DFT results

r²SCAN run on a-Nb0.21Te0.79O2.105 (remark: a learned potential made the glass) finished: static dielectric constant = 25.8
r²SCAN run on a-In0.55Sn0.28Zn0.17O1.55 (remark: a learned potential made the glass) finished: static dielectric constant = 15.2
r²SCAN run on a-Si0.12As0.29Se0.59 (remark: a learned potential made the glass) finished: static dielectric constant = 8.22
r2SCAN with HSE06's shift run on a-Ta0.85Ge0.15O2.425 (remark: a learned potential made the glass) finished: theoretical Tauc gap = 4.73 eV, refractive index at 633 nm = 2.036
r2SCAN with HSE06's shift run on a-HfAlOxNy (Hf:Al = 58:42, O:N = 74:26) (remark: a learned potential made the glass) finished: theoretical Tauc gap = 4.08 eV, refractive index at 633 nm = 2.115
r2SCAN with HSE06's shift run on a-As–Se (40 at.% As and 60 at.% Se) (remark: a learned potential made the glass; this method failed a lab check: Tauc gap, between like materials) finished: theoretical Tauc gap = 1.57 eV
r2SCAN+rVV10 run on a-Ga0.46In0.35Zn0.19O1.41 (remark: a learned potential made the glass) finished: density = 5.913 g/cm³, Young's modulus = 101 GPa, mean coordination of the cations = 4.87, mean bond length = 2.014 Å, formation energy = -1.85 eV/atom
r2SCAN+rVV10 run on a-Ga0.15Ge0.3Se0.55 (remark: a learned potential made the glass) finished: density = 4.674 g/cm³, Young's modulus = 28.6 GPa, mean coordination = 3.02, mean bond length = 2.482 Å, formation energy = -0.306 eV/atom